DFT results

Compound	Symmetry	Method	Volume [Å³ per atom]
LaFeTeO₆	P3̄1c	r2SCAN meta-GGA	14